Computed values

compound & case & functional & remark & result \\
\hline
InP(100)-(2×2), ending in P dimers with one H each & etch step *In + *PH + HF(g) + NH3(g) → *In-F + *PH-H + NH3(g) (HF splitting its H-F bond over In and PH, with NH3 as the proton's relay), 1.39 nm² cell & transition-state theory on ωB97M-V//r2SCAN+rVV10 & not checked against measurements & log10(k/s⁻¹) from the adsorbed state at 25 °C -2.7; log10(k/s⁻¹) from the adsorbed state at 250 °C 3.7; log10(k/s⁻¹) from the adsorbed state at 600 °C 7.2 \\
bare W(110) surface & reaction [C2H6N]* + HfCl4 → Cl* + [C2H6N]HfCl3 at a full inhibitor layer of bis(dimethylamino)dimethylsilane (bound by SiMe2(NMe2)2 → SiC4H12N* + C2H6N*; 1.3 per nm²), supercell area of 1.48 nm² & optB88-vdW//r2SCAN+rVV10 & not checked against measurements & energy of the transition state with respect to the separated reactants 0.08 eV; reaction barrier from the adsorbed state 0.60 eV; energy change of reaction from isolated reactants to adsorbed products -0.62 eV; overall reaction energy, separated reactants to separated products 0.20 eV \\